DFT results

BiCuO3 (Pnma), at 600 K / r²SCAN / intragranular κ_lat along the a axis (grain size 100 nm) 1.6 W m-1 K-1 / lattice thermal conductivity κ_L of an individual 100 nm crystallite along the b axis 2.9 W m-1 K-1 / lattice thermal conductivity along the c axis within a single 100 nm grain 1.4 W m-1 K-1